{"compound": "α-AlF3(01-12), six-coordinated site", "system": "reaction Al* + 3 F* + 2 PMe3(g) → Al vacancy + AlF3(PMe3)2(g) at a top Al atom (originally bonded to 6 F), lateral cell area of 1.92 nm²", "method": "ωB97M-V//r²SCAN+rVV10", "remark": "not checked against measurements", "overall reaction energy per atom removed [eV]": 3.41}
{"compound": "F-terminated m-HfO2(-111) (18.3 F nm⁻²)", "system": "reaction Hf* + 4 F* + 2 Si(CH3)3(OCH3)(g) → Hf vacancy + HfF2(OCH3)2(g) + 2 SiF(CH3)3(g) at a top Hf atom (originally bonded to 6 F; already out on the surface, 6.3 Å from its lattice site), restructured surface, 1.31 nm² supercell", "method": "RPBE//r²SCAN+rVV10", "remark": "r2SCAN+rVV10 missed its lab check on which materials etch; the surface has many rebuilt forms, and lower ones may exist; the surface is metastable, as it has a lower form", "overall reaction energy per atom removed [eV]": 0.59}